Calculated properties

crystal, space group, theory, refractive index, birefringence, measured
Ca3(BO3)2, R-3c, "r²SCAN, of the electrons alone, at long wavelengths", 1.736, 0.114, -
MgSiO3, C2/m, "r²SCAN, of the electrons alone, at long wavelengths", 1.675, 0.037, "MgSiO3 (enstatite): refractive index = 1.65 (approximate average index); MgSiO3 (enstatite, Pbca): size of the birefringence = 0.009 (single crystal, at 589 nm, natural mineral, gamma minus alpha)"
Ge2SeS, Pmc21, "r²SCAN, of the electrons alone, at long wavelengths", 3.440, 0.124, -
Ba2HfReN5, Pnma, "r²SCAN, of the electrons alone, at long wavelengths", 2.626, 0.082, -
Mg2CoO4, P4122, "HSE06, on the structure from r²SCAN+U, of the electrons alone, at long wavelengths", 2.131, 0.012, -
Mg2(BO3)(OH), P21, "r²SCAN, of the electrons alone, at long wavelengths", 1.506, 0.083, -